Compound & Symmetry & Theory & Result \\
\hline
α-Ta2C & P-3m1 & PBEsol + spin-orbit coupling & ħω_p,a 2.4 eV; c-axis plasma frequency 2.8 eV \\
tetragonal CoCaSi & P4/nmm & DFT (r2SCAN) & ħω_p,a 3.6 eV; c-axis plasma frequency 4.3 eV \\
δ-Al3Ni2 & P-3m1 & DFT (r2SCAN) & ħω_p,a 5.8 eV; c-axis plasma frequency 4.5 eV \\
tetragonal MoW3 & P4/mmm & PBEsol + spin-orbit coupling & Drude plasma energy 7.2 eV; ⟨v_F²⟩^(1/2) 0.83 ×10⁶ m/s; N(EF) for both spins 0.44 per eV per atom; Eliashberg coupling constant λ 0.30; electron-phonon coupling parameter for transport 0.28; energy below which phonons contribute 50% of the transport coupling constant λtr 21 meV \\
HfNiAu & I4mm & DFT (r2SCAN) & Drude plasma energy 4.4 eV; ⟨v_F²⟩^(1/2) 0.59 ×10⁶ m/s; logarithmic moment ωln of the Eliashberg function 13 meV; ħω̄_2 15 meV; λ⟨(ħω)²⟩ 50 meV²; phonon energy ħω where cumulative λ(ω) reaches λ/2 15 meV \\
SnTi2C MAX phase & - & DFT (r2SCAN) & Drude plasma energy 4.6 eV; ⟨v_F²⟩^(1/2) 0.54 ×10⁶ m/s; N(EF) for both spins 0.41 per eV per atom; Eliashberg coupling constant λ 0.27; electron-phonon coupling parameter for transport 0.30; energy below which phonons contribute 50% of the transport coupling constant λtr 29 meV \\
CaBi & P63/mmc & DFT (r2SCAN) & Drude plasma energy 4.7 eV; ⟨v_F²⟩^(1/2) 1.07 ×10⁶ m/s; logarithmic moment ωln of the Eliashberg function 8.2 meV; ħω̄_2 12 meV; λ⟨(ħω)²⟩ 56 meV²; phonon energy ħω where cumulative λ(ω) reaches λ/2 7.2 meV \\
Sc5Sb4Te & I4/m & PBEsol + spin-orbit coupling & Drude plasma energy 3.4 eV; ⟨v_F²⟩^(1/2) 0.62 ×10⁶ m/s; logarithmic moment ωln of the Eliashberg function 18 meV; ħω̄_2 21 meV; λ⟨(ħω)²⟩ 72 meV²; phonon energy ħω where cumulative λ(ω) reaches λ/2 24 meV \\
orthorhombic Sn2Al2Sr2Ba & Immm & PBEsol + spin-orbit coupling & ħω_p,a 2.9 eV; Drude plasma frequency along b 2.3 eV; c-axis plasma frequency 0.93 eV \\
Sn2Se3 & P-3m1 & PBEsol + spin-orbit coupling & Drude plasma energy 3.4 eV; ⟨v_F²⟩^(1/2) 0.56 ×10⁶ m/s; N(EF) for both spins 0.35 per eV per atom; Eliashberg coupling constant λ 0.72; electron-phonon coupling parameter for transport 0.72; energy below which phonons contribute 50% of the transport coupling constant λtr 8.7 meV \\
hexagonal AlNiHo & P-62m & DFT (r2SCAN) & Drude plasma energy 4.1 eV; ⟨v_F²⟩^(1/2) 0.38 ×10⁶ m/s; N(EF) for both spins 0.79 per eV per atom; Eliashberg coupling constant λ 0.57; electron-phonon coupling parameter for transport 0.61; energy below which phonons contribute 50% of the transport coupling constant λtr 12 meV \\
BaPt2 & Fd-3m & PBEsol + spin-orbit coupling & Drude plasma energy 3.5 eV; ⟨v_F²⟩^(1/2) 0.44 ×10⁶ m/s; N(EF) for both spins 0.51 per eV per atom; Eliashberg coupling constant λ 0.34; electron-phonon coupling parameter for transport 0.32; energy below which phonons contribute 50% of the transport coupling constant λtr 11 meV \\
orthorhombic Zr4C3O & Cmmm & DFT (r2SCAN) & Drude plasma energy 4.9 eV; ⟨v_F²⟩^(1/2) 0.73 ×10⁶ m/s; N(EF) for both spins 0.22 per eV per atom; Eliashberg coupling constant λ 0.40; electron-phonon coupling parameter for transport 0.46; energy below which phonons contribute 50% of the transport coupling constant λtr 34 meV \\
τ-Ni20Ti3B6 & - & DFT (r2SCAN) & Drude plasma energy 2.6 eV; ⟨v_F²⟩^(1/2) 0.18 ×10⁶ m/s; N(EF) for both spins 0.80 per eV per atom; Eliashberg coupling constant λ 0.30; electron-phonon coupling parameter for transport 0.31; energy below which phonons contribute 50% of the transport coupling constant λtr 25 meV \\
CaRhIn4 & Pmma & DFT (r2SCAN) & Drude plasma energy 3.7 eV; ⟨v_F²⟩^(1/2) 0.78 ×10⁶ m/s; logarithmic moment ωln of the Eliashberg function 11 meV; ħω̄_2 13 meV; λ⟨(ħω)²⟩ 36 meV²; phonon energy ħω where cumulative λ(ω) reaches λ/2 11 meV \\
FeSi & Pm-3m & DFT (r2SCAN) & Drude plasma energy 2.2 eV; ⟨v_F²⟩^(1/2) 0.60 ×10⁶ m/s; N(EF) for both spins 0.05 per eV per atom; Eliashberg coupling constant λ 0.06; electron-phonon coupling parameter for transport 0.07; energy below which phonons contribute 50% of the transport coupling constant λtr 15 meV \\
orthorhombic Ga3PtBa4 & Pmm2 & PBEsol + spin-orbit coupling & ħω_p,a 2.8 eV; Drude plasma frequency along b 2.1 eV; c-axis plasma frequency 1.6 eV \\
cubic PdSbTe & P213 & DFT (r2SCAN) & Drude plasma energy 3.7 eV; ⟨v_F²⟩^(1/2) 0.54 ×10⁶ m/s; logarithmic moment ωln of the Eliashberg function 12 meV; ħω̄_2 13 meV; λ⟨(ħω)²⟩ 61 meV²; phonon energy ħω where cumulative λ(ω) reaches λ/2 11 meV \\
WAl5 & P6322 & DFT (r2SCAN) & ħω_p,a 4.2 eV; c-axis plasma frequency 3.7 eV \\
ScAl3 & P63/mmc & DFT (r2SCAN) & Drude plasma energy 5.0 eV; ⟨v_F²⟩^(1/2) 0.63 ×10⁶ m/s; N(EF) for both spins 0.42 per eV per atom; Eliashberg coupling constant λ 0.40; electron-phonon coupling parameter for transport 0.40; energy below which phonons contribute 50% of the transport coupling constant λtr 26 meV \\
trigonal Al2PrSi2 & P-3m1 & DFT (r2SCAN) & Drude plasma energy 4.5 eV; ⟨v_F²⟩^(1/2) 0.70 ×10⁶ m/s; N(EF) for both spins 0.34 per eV per atom; Eliashberg coupling constant λ 0.30; electron-phonon coupling parameter for transport 0.33; energy below which phonons contribute 50% of the transport coupling constant λtr 19 meV \\
orthorhombic Ti6Ge5 & Ibam & DFT (r2SCAN) & Drude plasma energy 2.0 eV; ⟨v_F²⟩^(1/2) 0.16 ×10⁶ m/s; logarithmic moment ωln of the Eliashberg function 20 meV; ħω̄_2 22 meV; λ⟨(ħω)²⟩ 380 meV²; phonon energy ħω where cumulative λ(ω) reaches λ/2 19 meV \\
monoclinic Zn3Rh2Sr2 & C2/m & DFT (r2SCAN) & Drude plasma energy 3.8 eV; ⟨v_F²⟩^(1/2) 0.53 ×10⁶ m/s; N(EF) for both spins 0.42 per eV per atom; Eliashberg coupling constant λ 0.33; electron-phonon coupling parameter for transport 0.33; energy below which phonons contribute 50% of the transport coupling constant λtr 12 meV \\
tetragonal CuYSb2 & P4/nmm & DFT (r2SCAN) & ħω_p,a 6.0 eV; c-axis plasma frequency 2.2 eV \\